1. Ag7Au4Sb (C2/m, No. 12), neutral native Ag interstitial, 36-site supercell: r2SCAN maximum host-atom displacement Δr_max 1.428 Å
2. Bi2CaO4 (C2/m, No. 12), Mg substituting for Bi, site fraction 1/8: HSE06 (remark: doubtful: it includes the strain energy of another functional's geometry) substitution energy E_sub -0.6 eV
3. RbScTl2I6 (R3), Mg substituting for Tl (site 1 of 2), 1 in 6: DSH computed widest band gap in the vicinity of the Fermi level 1.920 eV, computed energy gap between occupied and unoccupied states 1.692 eV, total magnetization of the cell 1 μ_B, largest atomic spin magnetic moment 0.813 μ_B
4. PtSi2 (Fm-3m, No. 225), Al substituting for Pt, site fraction 1/16: r2SCAN density of states within about 0.4 eV of the Fermi energy 0.266 states/eV per atom
5. GaIrZr4 (I422, No. 97), neutral B interstitial, 24-site supercell: PBEsol density of states within about 0.4 eV of the Fermi energy 0.981 states/eV per atom
6. As2B4PSb (Pmm2, No. 25), N substituting for P, site fraction 1/8: r2SCAN computed widest band gap in the vicinity of the Fermi level 0.700 eV, computed energy gap between occupied and unoccupied states 0.700 eV
7. Al2B3InN6 (Cm, No. 8), neutral Al vacancy (4-fold site), 36-atom simulation cell, with respect to the elemental phases: PBEsol formation energy 7.2 eV
8. Ir4NiY5(110) surface (P4/mmm, No. 123), 9.4 Å thick: HSE06 density of states within about 0.2 eV of the Fermi energy 0.444 states/eV per atom
9. BiPt9Sn2 (P4/mmm, No. 123), neutral Pt vacancy (site 1 of 4), 24-atom simulation cell, with respect to the elemental phases: r2SCAN+SOC (remark: doubtful: it includes the strain energy of another functional's geometry) formation energy 0.1 eV
10. Cd2Mg2S3Se (Pmmm, No. 47): r2SCAN Debye temperature derived from elastic moduli 373.7 K
11. N5TaTi2W2 (P3m1, No. 156), neutral Ta vacancy, 40-site supercell: r2SCAN+SOC density of states within about 0.4 eV of the Fermi energy 0.404 states/eV per atom
12. HfAg3 (P4/nmm), (100) surface, 4.8 Å film: r2SCAN vacuum work function 3.9 eV
13. BaBiIn3(100) surface (I4mm, No. 107), 7.3 Å thick: LDA (remark: doubtful: it includes the strain energy of another functional's geometry) surface energy per unit area 0.5 J/m2
14. As3S6Sc (P2_1/m, No. 11), P substituting for S (site 2 of 6), site fraction 1/24: rVV10 (remark: doubtful) computed widest band gap in the vicinity of the Fermi level 0.307 eV
15. As2CaCrNi (I-4m2, No. 119), W substituting for Cr, site fraction 1/5: BEEF-vdW density of states within about 0.4 eV of the Fermi energy 0.541 states/eV per atom, electron spin polarization in an energy window around EF 34.24 %, total magnetization of the cell 9.747 μ_B, largest atomic spin magnetic moment 2.511 μ_B
16. Fe3Co4NiB4 (Cmm2), neutral Fe-on-Co antisite (next to 4 B, 3 Co, 5 Fe and 3 Ni), 36-atom cell, from the pure elements: r2SCAN+rVV10 formation energy -0.1 eV